First-principles data

GGA-PBEsol run on Hf2ZrTa3Mn6 [Cmmm] finished: mean atomic volume = 14.5 Å³/atom
HSEsol run on 2H-Ag, +1% equibiaxial strain in (11-20) finished: lowest Γ-point phonon frequency excluding acoustic modes (imaginary reported as negative) = 69.03 cm-1
GGA-PBEsol run on InGa6As7 [R3m], in the unit cell of InGa6P7 finished: calculated energy band gap = 0.67 eV
LDA run on cubic ZrO2 [Fm-3m] finished: static k value = 36.6 [experiment: static permittivity 27.2 (cubic)]
r²SCAN run on Cu2ZnHfSe4 [I-4] finished: mean atomic volume = 22.9 Å³/atom
r²SCAN+SOC run on KTlCu4Nb2S8 [Pm] (remark: doubtful: the cell and its end members may not have kept one structure) finished: mixing enthalpy with respect to Ama2 KCu2NbS4 and Ama2 TlCu2NbS4 = -0.251 meV atom⁻¹
GGA-PBEsol run on PbCdSn2Se4 [P2/m], -0.8% equibiaxial strain in (001) finished: lowest Γ-point phonon frequency excluding acoustic modes (imaginary reported as negative) = 33.72 cm-1
HSE06 run on CsK2LiCl4 [Cmmm] (remark: doubtful) finished: hole effective mass mh* harmonically averaged over directions = 1.776 m0
OFR2 run on TaRh2Ru [P4/mmm], in the unit cell of TaRh2Ni finished: DOS within ~0.2 eV of EF = 0.737 states/eV per atom, mean Fermi speed = 4.941 10⁵ m/s
r²SCAN run on TaVIr2O8 [Immm] (remark: without LO-TO splitting) finished: highest optical phonon frequency at Γ = 827 cm-1
PBEsol+SOC run on TaNb3C2N2 [P-6m2] (remark: doubtful: it includes the strain energy of another functional's geometry) finished: formation energy per atom = -0.96 eV atom⁻¹
SevenNet-l3i5 (machine-learned potential) run on SnIrF6 [R-3] finished: mean atomic volume = 17.1 Å³/atom